* initially bare amorphous Al2O3 surface after substitution of 2 F for each of 2.7 O atoms per nm², reaction O(surface) + F2(g) → 2 F(surface) + 1/2 O2(g), 1.11 nm² cell: HSE06//r2SCAN+rVV10 (remark: not checked against measurements; a rebuilt layer, which a real surface needn't reach; one patch of a glass that a learned potential made; the slab may be too thin) mean reaction energy (from zero up to this coverage) -5.51 eV
* amorphous HfO2 with 6.7 OH per nm², after replacing 1.7 OH per nm² by Br, reaction OH(surface) + 1/2 Br2(g) → Br(surface) + 1/2 O2(g) + 1/2 H2(g), 1.20 nm² cell: RPBE//r2SCAN+rVV10 (remark: not checked against measurements; a rebuilt layer, which a real surface needn't reach; one patch of a glass that a learned potential made) mean reaction energy (from zero up to this coverage) 1.33 eV
* Br-substituted, OH-terminated amorphous InGaZnO4 (rearranged, 5.2 OH nm⁻² replaced), reaction OH(surface) + 1/2 Br2(g) → Br(surface) + 1/2 O2(g) + 1/2 H2(g), 1.16 nm² cell: r2SCAN+rVV10 (remark: not checked against measurements; a rebuilt layer, which a real surface needn't reach; one patch of a glass that a learned potential made) mean reaction energy (from zero up to this coverage) 1.30 eV
* GaN(0001) surface with 3/4 ML OH and 1/4 ML H2O atop Ga, after substitution of Br for 5.7 OH per nm², reaction OH(surface) + 1/2 Br2(g) → Br(surface) + 1/2 O2(g) + 1/2 H2(g), 1.05 nm² cell: HSE06//r2SCAN+rVV10 (remark: not checked against measurements; a rebuilt layer, which a real surface needn't reach; the polar slab has an unscreened field; the starting surface has a lower form) mean reaction energy (from zero up to this coverage) 1.56 eV